Computed values

Formula; Space group; System; Functional; Remark; Result
a-In–Ga–Zn–O with cation ratio In:Ga:Zn = 1:1:2; -; "O atom (neighbours Zn at 1.88 Å (which has 3 O), In at 2.12 Å (5 O), In at 2.19 Å (5 O); 2.44 Å from the defect) at an O vacancy (charge +2; the missing O was bonded to 1 In and 3 Zn; nearest metals In at 2.1 Å, Zn at 2.3 Å, Zn at 2.5 Å, Zn at 2.8 Å and Ga at 3.4 Å)"; r²SCAN with half a core hole; "such values missed their lab check; a learned potential made the glass"; "shift of the onset of the O K-edge absorption (relative to the same atom without the defect) -0.99 eV; shift of the centroid of the O K-edge absorption (relative to the same atom without the defect) -0.26 eV"
orthorhombic antipolar ZrO₂ (space group No. 61, Pbca) containing zinc on 3.12% and molybdenum on 3.12% of its cation sites; -; 0 GPa, Zr₃₀ZnMoO₆₄ quasirandom supercell, single configuration; HSE06 on r²SCAN+rVV10 geometries; not checked against measurements; theoretical band gap (counting any defect levels) 3.10 eV
amorphous In-Ga-Zn oxide (In:Ga:Zn = 5:1:6); -; "O atom (bonded to 1 In and 2 Zn; to 1 In, 1 Ga and 2 Zn without the defect; 3.86 Å from the defect) at interstitial H (charge +1; as a hydroxyl; nearest metals In at 2.6 Å, Zn at 2.7 Å, In at 2.8 Å, In at 2.8 Å and Ga at 2.9 Å)"; DFT (r2SCAN); "not checked against measurements; a learned potential made the glass; without the cell's charged background, about 0.2 eV higher per unit of positive charge; with the core hole its sign may differ"; "initial-state O 1s binding-energy shift (relative to its element's mean in the defect-free film) -0.10 eV; initial-state O 1s binding-energy shift (relative to the same atom without the defect) -0.81 eV"
bare WC(0001), ending in W; -; ordered monolayer of the phosphonic acid C18H39O3P (R-PO(OH)2 → RPO3H* + ½ H2, R = octadecyl), 3.9 × 10¹⁴ molecules/cm², 2 per cell; rev-vdW-DF2; this kind of calculation missed its lab check; monolayer thickness (from the uncoated surface's top atom to the molecules', not counting H) 19.0 Å
single Fe adatom at a close-packed step of fcc Co(100); -; -; RPBE; -; "distance to the nearest Co atom (at the step's foot) 2.37 Å; Bader charge (at the step's foot) 0.22 e; magnitude of its Hirshfeld spin moment (at the step's foot) 3.14 μB"
SiHCl on Co/Si-terminated CoSi(100) in the presence of preadsorbed silicon (13.7 × 10¹⁴ atoms/cm²); -; A = 1.17 nm²; RPBE//rev-vdW-DF2; the same calculation in rev-vdW-DF2 missed its lab check on clean surfaces; "formation energy (against SiH4(g), HCl(g) and H2(g)) -0.77 eV; change in adsorption energy from the clean surface (positive if weaker) 0.29 eV"
θ-Al₂O₃; C2/m, #12; Si_Al–N_O pair, charge +1, spin 1/2, on the Al site with 4 O at a mean 1.77 Å and the O site with 3 Al at a mean 1.79 Å, about C1 symmetry, nucleus: O with 1 Si at 1.64 Å and 2 Al at 1.97 to 1.98 Å, 2.69 Å from the atom with the most spin; hybrid DFT (HSE06); -; "principal ¹⁷O hyperfine value (smallest in size) 0.87 MHz; principal ¹⁷O hyperfine value (middle in size) 0.95 MHz; principal ¹⁷O hyperfine value (largest in size) -11.0 MHz; core-polarization part of the isotropic ¹⁷O hyperfine coupling 2.98 MHz"
Ta₄N₅; I4/m, #87; migration of the carbon interstitial, pathway passes through substitutional C on the N site, with the N atom kicked out; PBEsol on rescaled r²SCAN geometries; not checked against measurements; "migration barrier for diffusion in three dimensions (without zero-point energy) 3.82 eV; migration barrier for diffusion in three dimensions (with zero-point energy from r2SCAN) 3.79 eV"
Sn-substituted GaP (F-43m, Ga-site dopant fraction 6.25%, dopant concentration 1.5×10²¹ cm⁻³); -; periodic dopants in charge state q = 0, undoped lattice parameters from r2SCAN, w/o SOC; LAK on r²SCAN geometries; the same calculation in HSE06 missed its lab check; theoretical change in the band gap on doping (between the host-like band edges) -0.063 eV
clean Mo(110); -; one impact of a neutral 35 eV Ar atom, incident along the surface normal, impact point 0.1 Å from the centre of the widest gap among the topmost atoms, path 1.56 Å from one top Mo and 1.72 Å from another top Mo, substrate at 0 K; r²SCAN molecular dynamics; one trajectory, not a mean; "kinetic energy of the atoms that stay (at the run's end, after 432 fs) 7.66 eV; gain in potential energy (at the run's end, after 432 fs) 13.00 eV; energy carried off by the damping that stands for the surrounding solid (at the run's end, after 432 fs) 10.32 eV"
anatase TiO₂(001) with a terminal hydroxyl coverage of 4.7 OH/nm²; -; "reaction O-H* + O-Ti(OH)3* → (O)2Ti(OH)2* + H2O (condensation; following O-H* + TiCl4 → O-TiCl3* + HCl and then O-TiCl3* + H2O → O-TiCl2(OH)* + HCl and then O-TiCl2(OH)* + H2O → O-TiCl(OH)2* + HCl and then O-TiCl(OH)2* + H2O → O-Ti(OH)3* + HCl; the grafted Ti is bonded to two O of the surface), surface supercell of 1.28 nm²"; transition-state theory on RPBE//r²SCAN+rVV10; "not checked against measurements; the products lie above the transition state"; "log10 of the rate constant of crossing the barrier in s⁻¹ (100 °C) 7.1; log10 of the rate constant of crossing the barrier in s⁻¹ (200 °C) 8.2; log10 of the rate constant of crossing the barrier in s⁻¹ (300 °C) 8.9; log10 of the rate constant of crossing the barrier in s⁻¹ (400 °C) 9.4"
bare β-Ga2O3(010); -; ordered monolayer of the sulfonic acid C6H6O3S (R-SO3H → RSO3* + H*, R = phenyl, H* on a surface anion), 4.37 molecules per nm², 3 per cell; r²SCAN+rVV10 on rev-vdW-DF2 geometries; "this kind of calculation missed its lab check; such changes were mostly too negative"; change in work function on coating (the step in the vacuum level, with no band bending) -1.78 eV
TaTiN₂; I4₁/amd, #141; vacancy-assisted antimony migration, alloy with ordered site occupancy, diffusing atom at a N lattice site, forming a pair with a missing N atom; DFT (r2SCAN); "not checked against measurements; activation energies built on it missed their lab check"; "migration barrier (in all three dimensions) 2.81 eV; top of the highest hop in which the guest moves (above the lowest guest-vacancy pair) 1.28 eV"
Zn₂SnO₄ (P₄₁₂₂) with H replacing 3.12% of the O atoms, i.e. 1.5×10²¹ H atoms per cm³; -; q = 0 dopants repeated periodically, site bonded to 3 Zn and 1 Sn, r2SCAN lattice constants of the undoped host, site point group 1, spin-orbit omitted; LAK on r²SCAN geometries; not checked against measurements; "Fermi level above the conduction band edge (undoped host with as many electrons in rigid bands) 1.361 eV; density of states at the Fermi level (undoped host with as many electrons in rigid bands) 2.2e+21 per eV per cm³"
amorphous In-Zn oxide (In:Zn = 2:1); -; "Zn atom (bonded to 4 O; 3.72 Å from the defect) at interstitial H (charge -1; as H on metal; nearest metals Zn at 1.6 Å, Zn at 2.4 Å, In at 2.7 Å, In at 3.3 Å and In at 3.4 Å)"; HSE06 on r²SCAN geometries; "such values missed their lab check; a learned potential made the glass; usually not the lowest form at this charge"; quadrupole coupling C_Q of ⁶⁷Zn -18.9 MHz
a shorted capacitor of polar (Pca21) Hf0.5Zr0.5O2 (001) between Ti-ended TiN(111) electrodes; -; 8 cation planes thick, ordered alloy, rock-salt TiN strained to fit the film, abrupt single-domain model, polarization counted from cubic fluorite, with W in place of the metal of the electrode's first plane at its top interface, polarized away from the top interface; RPBE on r²SCAN+rVV10 geometries; "the same calculation in HSE06 missed its lab check; the film became distorted at an interface"; "electron barrier (interface that the polarization points away from) 1.18 eV; electron barrier (interface that the polarization points toward) 0.32 eV; hole barrier (interface that the polarization points away from) 2.94 eV; hole barrier (interface that the polarization points toward) 3.79 eV"
W₂C; P3̄1m, #162; vacancy-assisted zinc migration, substitutional on the W site, paired with V_W; optB86b-vdW on r²SCAN geometries; the same calculation in r2SCAN missed its lab check; activation energy of diffusion at a fixed vacancy concentration 2.62 eV
yttrium-doped ZrO₂, monoclinic P21/c polymorph, 12.5% cation-site substitution, 3.12% of O sites vacant as compensation; -; film constrained in plane to the (001) net of the polar phase, biaxially strained by -2%, own lowest-energy orientation, alloy modeled by one Zr₂₈Y₄O₆₂ SQS; DFT-PBEsol; not checked against measurements; "mean static permittivity (at fixed strain) 19.3; static permittivity normal to the film (at fixed strain, with its long axis along the film's normal and its twofold axis in the film's plane) 17.0; mean optical permittivity 5.14; lowest principal static permittivity (at fixed strain) 16.9; middle principal static permittivity (at fixed strain) 19.9; highest principal static permittivity (at fixed strain) 21.1"
monoclinic ZrO₂; P2₁/c, #14; Ta_Zr–Cl_O pair, charge +1, spin 1/2, on the O site with 3 Zr at a mean 2.09 Å, about C1 symmetry, nucleus: Zr with 7 O at 2.04 to 2.32 Å, 4.0 Å from the atom with the most spin; hybrid DFT (HSE06); not checked against measurements; "quadrupole coupling eQVzz/h of ⁹¹Zr -23.3 MHz; field-gradient asymmetry η 0.76"
isolated Au adatom on a freestanding 2H-phase WS₂ monolayer biaxially stretched by 2%; -; -; r²SCAN+rVV10; -; most stable charge with Fermi level in mid gap 0.00 e
transition state of the gas-phase protolysis Rh(hfac)(CO)2 + (CH3)2NNH2 → Rh(CH3N(CH3)NH)(CO)2 + Hhfac; -; "singlet path, step 1 of 2; Hhfac: hexafluoroacetylacetone (enol), hfac: hexafluoroacetylacetonate"; ωB97X-D3(BJ); -; "H-O distance (bond that the reaction forms) 2.01 Å; H-O Mayer bond order (bond that the reaction forms) 0.03"
the reaction CH3CH2OH* → CH2CH2OH* + H* on Ru(0001) precovered with 3.1 Me-amd per nm²; -; 1.59 nm² cell, Me-amd: N,N'-dimethylacetamidinate; harmonic transition-state theory on r²SCAN+rVV10//rev-vdW-DF2; the same calculation in rev-vdW-DF2 missed its lab check on clean surfaces' barriers; "log10 of the forward rate constant in s⁻¹ (200 °C) 2.7; log10 of the forward rate constant in s⁻¹ (300 °C) 4.2; log10 of the forward rate constant in s⁻¹ (400 °C) 5.3; log10 of the backward rate constant in s⁻¹ (300 °C, per site at unit coverages) 7.0; log10 of the reaction probability per collision from the gas (300 °C, if the layer doesn't block it) -7.2"
a-In–Ga–Zn–O with cation ratio In:Ga:Zn = 1:3:6; -; "O atom (bonded to 3 Zn; 3.45 Å from the defect) at an O vacancy holding two H (charge +2; as one H on metal and a hydroxyl; the missing O was bonded to 2 Ga and 1 Zn; nearest metals Ga at 1.8 Å, Ga at 1.9 Å, Zn at 2.6 Å, Zn at 3.2 Å and Ga at 3.4 Å)"; DFT (r2SCAN); "not checked against measurements; a learned potential made the glass; without the cell's charged background, about 0.2 eV higher per unit of positive charge; with the core hole its sign may differ"; "initial-state O 1s binding-energy shift (relative to its element's mean in the defect-free film) -0.69 eV; initial-state O 1s binding-energy shift (relative to the same atom without the defect) -0.04 eV"
amorphous In-Ga oxide (In:Ga = 1:2); -; "O atom (bonded to 2 In and 1 Ga; 3.13 Å from the defect) at an O vacancy (charge 0; the missing O was bonded to 3 In and 1 Ga; nearest metals Ga at 1.8 Å, In at 2.0 Å, In at 2.0 Å, In at 2.8 Å and In at 3.6 Å)"; HSE06 on r²SCAN geometries; "such values missed their lab check; a learned potential made the glass"; quadrupole coupling C_Q of ¹⁷O 5.77 MHz